Calculated properties

r²SCAN predicts that Sr2TiPd3Sb4 [P-4m2] has an incompressibility of 80 GPa.